First-principles data

Calculations on the water-solvated [Au(C2H7NO)(OH)] complex (linear, singlet, ligand bound by 1 amine N, protonated at alcohol O; ligand, in any protonation state: ethanolamine) with ωB97M-V/SMD//B3LYP-D4 with 12 explicit outer waters yield a total intrinsic atomic orbital (IAO) charge on the outer waters of -0.21 e.